Simulation summary

compound, symmetry, system, functional, remark, result
a single W adatom on Ta(110) with Zn in a quarter of its top layer, -, -, transition-state theory on r²SCAN+rVV10, "not checked against measurements; the added element's arrangement is assumed; the prefactor is assumed, and may be tenfold off", "site-exchange rate per path with a top-layer atom, 25 °C 2e-06 s⁻¹; site-exchange rate per path with a top-layer atom, 100 °C 0.0093 s⁻¹; site-exchange rate per path with a top-layer atom, 250 °C 140 s⁻¹; site-exchange rate per path with a top-layer atom, 400 °C 29000 s⁻¹"
am-Ga2O3, -, "Ga atom (bonded to 4 O at 1.84 to 1.90 Å) (the lower in coupling of 2 such), non-defective cell, melt-quench realization 7", r2SCAN, "such values missed their lab check; a learned potential made the glass; the sign means little, as η is near 1", gallium-71 quadrupolar coupling C_Q -14.7 MHz; electric-field-gradient (EFG) asymmetry η 0.97
zinc-blende GaAs, F-43m, "Si on As's site next to a vacancy of Ga, net spin 0 μB at charge -2 and 1 μB at charge -3", HSE06, the pair isn't bound at some charges; such values missed their lab check, "lattice relaxation energy in charge state -2, starting from the relaxed structure of charge state -3 0.15 eV; electron–phonon coupling strength (Huang–Rhys factor) in charge state -2, from the geometry of charge state -3 9.2; energy of the effective phonon mode at charge -2, 1D configuration coordinate for the -2/-3 transition 15 meV; lattice relaxation energy in charge state -3, starting from the relaxed structure of charge state -2 0.16 eV; electron–phonon coupling strength (Huang–Rhys factor) in charge state -3, from the geometry of charge state -2 10; energy of the effective phonon mode at charge -3, 1D configuration coordinate for the -2/-3 transition 15 meV"
hydrogenated amorphous silicon carbide (SiC:H) with 42% H (modelled as Si40C44H60), -, "reaction Si-CH3 + HBr → Si-Br + CH4 of one molecule with one Si-CH3 bond, at one 1.89 Å bond picked as typical, with the attacked Si bonded to 3 C and 1 Si, and the leaving C to 3 H and 1 Si at angles of 107°, 107° and 119° to the bond, before the molecule comes", r²SCAN+rVV10, the glass is a bond-switching model, Bader atomic charge Q of the attacked silicon centre 2.02 e; Bader charge of the leaving carbon -0.74 e
amorphous Ga-Zn oxide (Ga:Zn = 5:1), -, "Zn atom (bonded to 4 O at 1.92 to 2.08 Å), defect-free, quenched sample 7", HSE06 on r²SCAN geometries, such values missed their lab check; a learned potential made the glass, zinc-67 quadrupolar coupling C_Q -14.1 MHz
otherwise H-covered Si(001)-2×1, -, "reaction GeH3SiH3(g) → GeH3* + SiH3* (dissociative adsorption) at the two atoms of one dimer (bare Si and bare Si), 2.36 nm² cell", transition-state theory on rev-vdW-DF2//r²SCAN+rVV10, r2SCAN+rVV10 missed its lab check on barriers; a lower path may exist, log10(r/s⁻¹) per free site from the gas at 1 Torr and 400 °C -0.6; log10(r/s⁻¹) per free site from the gas at 1 Torr and 600 °C 0.0; log10(r/s⁻¹) per free site from the gas at 1 Torr and 800 °C 0.4; log10(r/s⁻¹) per free site from the gas at 1 Torr and 1000 °C 0.7; log10(k/s⁻¹) from the adsorbed state at 400 °C 6.6; log10(k/s⁻¹) from the adsorbed state at 600 °C 7.9
an intermediate of the gas-phase ligand exchange In(C2H5)2F + Zn(C2H5)2 → In(C2H5)3 + Zn(C2H5)F, -, "singlet, with both the old and the new bonds", PW6B95-D3(BJ)//ωB97X-D3(BJ), not checked against measurements, enthalpy relative to the separated reactants at 298 K -76.6 kJ mol⁻¹
F interstitial transport along the (101) twin in MnP-structured NiSi, -, -, PBEsol, not checked against measurements; a path might leave an antisite behind; some host atoms leave their sites in the lowest form, "migration energy barrier in the [010] direction 1.44 eV; migration energy barrier in the [-101] direction 1.46 eV; migration barrier along the easiest direction, referenced to bulk 0.97 eV; migration barrier in the easiest direction minus the bulk's, plus the segregation energy -1.37 eV"
3C-SiC (F-43m) with Zn on 6.25% of the Si sites (3.0×10²¹ cm⁻³), -, "periodic array of neutral dopants, at the undoped r2SCAN lattice, no spin-orbit coupling", TASK on r²SCAN geometries, not checked against measurements; its carriers are neither clearly free nor bound, "CBM energy of the doped crystal relative to the pristine CBM, after alignment at the host cores 0.343 eV; Bloch spectral weight of the CB edge 93 %; Zn-projected weight of the conduction-band edge 5.1 %; conduction-band-edge spin splitting ΔEc (minority − majority) 0.010 eV"
reaction Rh(hfac)(CO)2(g) + 1/2 CH3OH(g) → Rh(s) + 1/2 Hhfac(g) + CF3CHO(g) + 1/4 C2H4(g) + 5/2 CO(g), -, "Hhfac: hexafluoroacetylacetone (enol), hfac: hexafluoroacetylacetonate", ωB97M-V with measured sublimation enthalpies, this method missed its lab check, enthalpy of reaction at 298 K 1.03 eV
gas-phase dissociative ionization e⁻ + GeCl3(NHMe) → GeCl3 + NHMe⁺ (rearranged) + 2 e⁻, -, -, CCSD(T)//ωB97X-D3(BJ), not checked against measurements, thermochemical onset at 0 K 9.41 eV
c-In2O3, -, "Si-Mo pair (SiIn–MoIn), charge +2, C1 symmetry, local vibrational mode: the 3rd highest of 4 found about its light atoms", HSE06 at r²SCAN's lattice, "its lab check passed, but had no case like this", harmonic frequency 746 cm⁻¹
the reaction Ti(N(CH3)2)2Cl2(g) + 3/2 [AlI3]2(g) + 9/2 H2(g) → TiAl(s) + 2 AlCl(g) + HN(CH3)2(g) + CH3NCH2(g) + 9 HI(g), -, -, optB88-vdW//rev-vdW-DF2, "this method missed its lab check, putting depositions too far uphill", "ΔE_elec of reaction 15.17 eV; reaction free energy ΔG(T = 200 °C, pi = 1 bar for each gas) 10.38 eV; reaction free energy ΔG(T = 300 °C, pi = 1 bar for each gas) 9.48 eV; reaction free energy ΔG(T = 400 °C, pi = 1 bar for each gas) 8.60 eV"
NiF2(110) slab, -, "reaction Ni(OCH3)* + F* + CH3OH(g) → Ni(OCH3)2* + HF(g) at a top Ni atom (originally bonded to 5 F), surface unit cell of 1.20 nm²", r²SCAN+rVV10, not checked against measurements, ligand uptake energy (negative = exothermic) 0.16 eV
α-quartz SiO2(0001) with 9.7 geminal silanols per nm², -, "band of the symmetric Si-C stretch of CH3 bonded to Si (mixed with the symmetric Si-O stretch of O bonded to two Si; one mode per cell) at the reacting site after the step O-H* + SiMe3(NMe2) → O-SiMe3* + HNMe2, 1.4 nm² cell", PBEsol, "not checked against measurements; the product may have lower forms; less sure, as it couples to atoms that were held", infrared band strength per cell for out-of-plane polarisation 2.3 km/mol
W2C, P-31m, "C-site Ga (GaC), lowest-energy inequivalent site", r2SCAN, not checked against measurements, dissolution energy of Ga with bulk Ga and diamond as reference states 4.68 eV
beta-Si3N4, P63/m, "B on Si's site next to C on Si's site, net spin 0 μB at charge -1 and 1 μB at charge -2", DD-r²SCAN, the pair isn't bound at some charges; such values missed their lab check, vertical electron photoionization energy of the defect in charge state -2 3.42 eV; vertical emission energy for recombination of a valence band hole with the defect in charge state -2 3.53 eV
O diffusion toward the bulk at the Ni-terminated (100) face of δ-phase Ni2Si, -, "b < a < c setting, least strongly bound atom of a 9.6 nm⁻² O adlayer (5/cell), the rest staying adsorbed, lowest-energy surface site → lowest-energy site ≤ 2.15 Å deep", RPBE + harmonic transition-state theory on rescaled rev-vdW-DF2 geometries and vibrations, "not checked against measurements; metastable, as a structure with another adatom moved lies lower; magnetic, but relaxed without spin; the highest saddle may be that of a move along the surface; the saddle leads to a state with another adatom moved", log10 k (k in s⁻¹) at 200 °C 4.0; log10 k (k in s⁻¹) at 300 °C 5.6; log10 k (k in s⁻¹) at 400 °C 6.8
alpha-Al2O3, -, "Al-site Ge (GeAl), spin magnetic moments of 1 and 0 μB in charge states -2 and -3, respectively", HISS, one charge is never the lowest (negative U); such values missed their lab check, "lattice relaxation energy in charge state -2, starting from the relaxed structure of charge state -3 1.72 eV; lattice relaxation energy in charge state -3, starting from the relaxed structure of charge state -2 1.90 eV"
"neodymium-doped HfO2, antipolar orthorhombic phase (Pbca), 6.25% of cation sites doped, 1.56% of oxygen sites vacant as compensation", -, "on a (111) polar-phase template at 0% epitaxial strain, in its own energetically favored orientation, one Hf30Nd2O63 quasirandom configuration", r²SCAN+rVV10, not checked against measurements, shortest pseudocubic lattice parameter 5.020 Å; second-longest pseudocubic lattice parameter 5.082 Å; length of the longest pseudocubic cell edge 5.247 Å
"AlN(0001), with three F for every four top Al atoms", -, "C atom (bonded to 2 O and C) of intact adsorbed acetic acid, coverage 1.00 per nm²", r²SCAN on r²SCAN+rVV10 geometries, "the slab has an unscreened polarization field; a bond of the surface opens; less sure, as electrons probably drifted into a level that the hole pulls down", "QTAIM charge of C in the presence of the core hole, including the hole's charge 0.50 e; Bader electrons gained by the adsorbate upon core-hole creation (overestimates the charge transfer) 0.41"
amorphous InGaZnO4 with 6.9 OH per nm², -, "N atom (in C4H13N2OTi; bonded to 2 C and Ti, and to Ga of the surface) of the adsorbed product of the step O-Ti(NMe2)3* + H2O → O-Ti(NMe2)2(OH)* + HNMe2 (earlier: Ti(NMe2)4 binds at O-H and loses NMe2 as HNMe2), coverage 0.86 per nm²", HSE06 ΔSCF on r²SCAN+rVV10 geometries, "not checked against measurements; one small patch, and a learned potential made the glass; the surface is metastable, as it has a lower form; the product may have lower forms", N 1s binding energy minus that of N bonded to 2 C and Ti in gas-phase Ti(NMe2)4 0.47 eV
amorphous In-Zn oxide (In:Zn = 2:1), -, "O atom (bonded to 1 In and 3 Zn; 3.58 Å from the defect) at an O vacancy holding one H (charge +1; as H on metal; the missing O was bonded to 4 In and 1 Zn; nearest metals Zn at 2.1 Å, In at 2.3 Å, In at 2.3 Å, In at 2.5 Å and In at 2.7 Å)", r2SCAN, "such values missed their lab check; a learned potential made the glass; the sign means little, as η is near 1", ¹⁷O QCC (C_Q) 2.47 MHz; electric-field-gradient (EFG) asymmetry η 0.92
adsorbate-free Al(111), -, "reaction H2 → H* + H* (dissociative adsorption), surface cell area 1.10 nm²", r²SCAN+rVV10, -, TS bond length of the H–H bond that is cleaved 1.16 Å; lower bound on the magnitude of the imaginary frequency at the transition state 1271 cm⁻¹
an O vacancy near the interface of amorphous Al2O3 on monolayer WSe2, -, "2.5 Å into the amorphous Al2O3 from interface 2, at a site bonded to 3 Al", HISS, one site in one model; a metastable level in HSE06; the same calculation in HSE06 missed its lab check, ε(+1/0) − E_VBM (monolayer WSe2) 0.08 eV
a free-standing (-111) film of 6 cation layers cut from monoclinic (P21/c) ZrO2, -, "bare, doped with 1 N for O and 1 F for O per 44 Å² cell, dopants in the outermost cation layer", one-shot HSE06 on r²SCAN+rVV10 orbitals and geometries, the same calculation in r2SCAN+rVV10 missed its lab check, segregation energy relative to dopants at the film center (negative when segregation is favored) -0.691 eV per N
single-layer WSe2 nanosheet, -, "one impact of a neutral 25 eV H atom, 0° incidence (along the surface normal), flight line 0.51 Å from Se at the top and 1.48 Å from W 1.7 Å beneath the top, slab temperature 0 K, depth = distance below the highest host atom, negative if above", r²SCAN molecular dynamics, "the pseudopotentials make the closest collision's repulsion too low; one trajectory, not a mean", kinetic energy of the impinging particle at a simulation time of 6.2 fs 23.81 eV; kinetic energy of the impinging particle at a simulation time of 7.4 fs 5.48 eV; kinetic energy of the impinging particle at a simulation time of 7.7 fs 0.91 eV; kinetic energy of the impinging particle at a simulation time of 8.9 fs 22.29 eV; kinetic energy of the impinging particle at a simulation time of 10.8 fs 23.34 eV; kinetic energy of the impinging particle at a simulation time of 13.6 fs 23.37 eV
GaP, -, "Zn interstitial (Zn_i), lowest-energy structure on the migration pathway", r2SCAN, a rival form or path lies close; not checked against measurements, Ω_rel at q = 0 16.6 Å3
amine-functionalized monoclinic HfO2(001) bearing 3.8 bridging NH2 and 3.8 bridging OH groups per square nanometer, -, "F atom (in C4F5; bonded to C; F-C 1.33 Å; one of 4 alike) of reacted hexafluorobutadiene (split into C4F5 (on O) and F (on Hf)), adsorbed at a surface density of 0.95 × 10¹⁴ per cm²", r²SCAN on r²SCAN+rVV10 geometries, "the surface is metastable, as it has a lower form; other products may be lower", "ground-state Bader charge of F -0.68 e; QTAIM charge of F in the presence of the core hole, including the hole's charge 0.05 e; Bader electrons gained by the adsorbate upon core-hole creation (overestimates the charge transfer) 0.15; CLS_max − CLS_min for F 1s over like atoms (initial state) 0.32 eV"
the reactant complex of the gas-phase protolysis Pt(CH3)(NH2)2Cp + NH3 → Pt(NH2)3Cp + CH4, -, singlet, ωB97X-D3(BJ), -, d(Pt–C) for the bond broken by the reaction 2.01 Å; Pt-C Mayer bond order (bond broken by the reaction) 1.04; d(H–N) for the bond broken by the reaction 1.01 Å; H-N Mayer bond order (bond broken by the reaction) 0.94; platinum–nitrogen distance for the bond that the reaction forms 2.11 Å; Mayer bond order (MBO) of the Pt–N bond created during the reaction 0.55
ZrHfO4, Pc, "Hf-site Rh (RhHf), net magnetization 0 μB (q = -3), 1 μB (q = -4), metastable geometry for q = -3", HSE06, "it has rearranged away from the named sites; one charge is never the lowest (negative U); such barriers missed their lab check, and real ones can be far lower", classical barrier for electron capture at charge state -3 (configuration-coordinate diagram) 0.07 eV; Marcus barrier for conduction-band electron capture by the -3 charge state 0.06 eV
interstitial O near the interface of amorphous Hf0.5Zr0.5O2 on amorphous SiO2, -, "4.0 Å into the amorphous Hf0.5Zr0.5O2 from interface 1, bonded to 3 Hf + 1 O at charge +2, bonded to 1 Hf + 1 Si at charge -2", HSE06, one site in one model; includes a wider rearrangement of the stack; the defect moves or rebonds away from this site; not converged with the cell's size; its depth differs with its charge; this method missed its lab check, U_eff = E(q+1) + E(q−1) − 2E(q) at q = 0 1.99 eV; U_eff = E(q+1) + E(q−1) − 2E(q) at q = -1 -1.07 eV